Computed values

When one Sc atom on free-standing monolayer h-BN with a single B vacancy whose 3 rim atoms are replaced by O (where it lands, in a periodic sheet of 71 atoms) is calculated with HSE06+rVV10 on r2SCAN+rVV10 geometries, the highest filled level relative to the vacuum (on the atom's side) is -2.80 eV and the lowest empty level relative to the vacuum (on the atom's side) is -1.49 eV.
When gaseous CoH(CO)2⁻ (doublet, anion of: dicarbonylhydridocobalt) is calculated with ωB97X-D3(BJ), the zero-point energy is 0.545 eV, the lowest harmonic wavenumber is 47 cm-1 and the highest harmonic wavenumber is 2017 cm-1.
When the etch step (*Si)2(*SiH)SiH + H2O(g) → (*Si)2SiH(OH) + *SiH2 (H2O breaking the Si-Si dimer bond) on dimer-reconstructed Si(100)-(2×1) surface with each dimer atom capped by one H (lateral cell area of 1.18 nm²) is calculated with RPBE//r2SCAN+rVV10 (remark: r2SCAN+rVV10 missed its lab check on barriers), the activation barrier (from the adsorbed state) is 1.36 eV, the transition-state energy (relative to the separated reactants) is 1.47 eV, the reverse barrier is 1.71 eV and the overall barrier (largest rise from any state to a later one) is 1.47 eV.
When gaseous RhCl(PF3)2 (name: chlorobis(trifluorophosphine)rhodium) is calculated with r2SCAN-D4//ωB97X-D3(BJ) (remark: not checked against measurements), the vertical ionization energy is 9.15 eV, the adiabatic ionization energy is 8.89 eV, the vertical electron affinity is 1.78 eV, the adiabatic electron affinity is 2.61 eV and the anion vertical detachment energy is 3.19 eV.
When the point defect Mn_La in hexagonal La2O3 in #164 (overall spin moment 2 μB when the defect charge is +2, 3 μB when it is +1) is calculated with DD-r2SCAN (remark: one charge is never the lowest (negative U); such barriers missed their lab check, and real ones can be far lower), the Marcus capture barrier (electron capture at charge +2) is 1.28 eV.
We ran PW6B95-D3(BJ)//ωB97X-D3(BJ) on the gas-phase protolysis Ir(acac)(cod) + CH3OH → Ir(CH3O)(cod) + Hacac (Hacac: acetylacetone (enol), acac: acetylacetonate, cod: 1,5-cyclooctadiene) (remark: the same calculation in ωB97M-V missed its lab check on transition metals' reaction enthalpies) and found that its reaction enthalpy at 298 K is 144.8 kJ/mol.
We ran LDA on antipolar o-Hf0.75Zr0.25O2 (Pbca) with uncompensated V_O on 3.12% of O sites (relaxed lattice parameters and positions (zero stress), one Hf24Zr8O62 SQS, no configurational averaging) (remark: not checked against measurements) and found that its energy relative to the polar Pca21 phase is -19.6 meV per formula unit.
When Rh self-diffusion along the coincidence interface of Rh(111) with Ti(0001) (16:13 surface unit cells, twist angle 13.9°, in-plane strain in Ti of 1.6% and 1.6%) is calculated with r2SCAN (remark: this method missed its lab check; an idealized interface; metastable, as the host can rebuild around the defect; a lower path may exist), the activation energy including any defect formation (along [-101]) is 3.09 eV and the activation energy including any defect formation (along [1-21]) is 3.09 eV.
We ran optB88-vdW//rev-vdW-DF2 on the step in which adsorbed HCOOH and adsorbed I react to give adsorbed HCOO and adsorbed HI on Cu(111) (remark: not checked against measurements) and found that its reaction energy (each species adsorbed separately) is 1.16 eV.
When the reaction [C6H6N]* + Ru(dmbd)(CO)3 → [C6H6N]Ru(dmbd)(CO)2* + CO (Ru(dmbd)(CO)3 = tricarbonyl(2,3-dimethylbutadiene)ruthenium) at a full inhibitor layer of aniline (bound by aniline → C6H6N* + ½ H2; 1.9 per nm²) on clean ruthenium (0001) surface (surface cell area 1.57 nm², p = 10 Pa) is calculated with transition-state theory on r2SCAN+rVV10 (remark: not checked against measurements; from a constrained structure, not a true saddle; with estimated vibrations), the log10 of the prefactor of the reaction from the adsorbed state in s⁻¹ (250 °C) is 11.7 and the log10 of the rate constant of the reaction from the adsorbed state in s⁻¹ (250 °C) is 7.3.
We ran HSE06-D3(BJ)//r2SCAN+rVV10 on tetrakis(dimethylamido)hafnium adsorbed on a full inhibitor layer of acetylacetone (enol) (bound by Hacac + OH* → C5H7O2* + H2O; 3.1 per nm²), less one molecule per cell, on a-Ta2O5 with a surface OH coverage of 4.7 per nm² (lateral cell area: 1.27 nm²) (remark: not checked against measurements; one patch of a glass that a learned potential made; the slab has a lower form) and found that its molecular adsorption energy (negative if bound) is -0.84 eV.
When (cyclopentadienyl)tris(dimethylamido)hafnium adsorbed on TiN(100) (clean surface) (surface cell area 1.16 nm², p = 10 Pa) is calculated with transition-state theory on rev-vdW-DF2//r2SCAN+rVV10 (remark: not checked against measurements; crowded by its periodic images), the log10 of the equilibrium fractional coverage by the intact molecule, ignoring reactions (250 °C) is -4.4.
We ran HSE06 on N_O-C_O in α-Al2O3 in #167 (charge +2, spin 1/2, about C1 symmetry, nucleus: Al with 5 O at 1.86 to 2.00 Å and 1 N at 1.96 Å, 2.86 Å from the atom with the most spin) (remark: the isotropic part lacks core polarization) and found that its principal ²⁷Al hyperfine value (smallest in size) is 26.7 MHz, its principal ²⁷Al hyperfine value (middle in size) is 27.0 MHz and its principal ²⁷Al hyperfine value (largest in size) is 33.9 MHz.
We ran LAK on r2SCAN geometries on an O atom (bonded to 1 In and 3 Zn; 3.42 Å from the defect) at an O vacancy (charge 0; the missing O was bonded to 1 In and 3 Zn; nearest metals Zn at 1.8 Å, Zn at 1.8 Å, Zn at 1.8 Å, In at 2.2 Å and Zn at 3.1 Å) in amorphous In-Zn mixed oxide with a molar In-to-Zn ratio of 1:3 (remark: such values missed their lab check; a learned potential made the glass; includes a lasting rearrangement of the glass) and found that its quadrupole coupling C_Q of ¹⁷O is 3.55 MHz.
We ran r2SCAN+rVV10 on rescaled rev-vdW-DF2 geometries on the Si-terminated IrSi(011) slab with one Mo atom substituted for Si in its uppermost atomic plane (lattice constants ordered b < a < c) (remark: the same calculation in rev-vdW-DF2 missed its lab check on pure metals) and found that its substitution energy (Mo taken from solid Mo, Si returned to solid Si) is 2.80 eV.
We ran transition-state theory on PBE0-D3(BJ) on r2SCAN+rVV10 geometries on one CO2 molecule in hydrogenated amorphous silicon carbonitride (a-SiCN:H, 39 at.% H, Si36N22C28H54 cell) (remark: not checked against measurements; the glass is a bond-switching model; for the intact gas, which may also react with the glass; uncertain by an order of magnitude or more; a real film may be far more permeable; in some cells the top is approximate, as no saddle converged) and found that its log10 of the permeability in mol/(m s Pa) (dilute gas, 200 °C, median over 5 cells) is -18.2 and its log10 of the permeability in mol/(m s Pa) (dilute gas, 400 °C, median over 5 cells) is -17.2.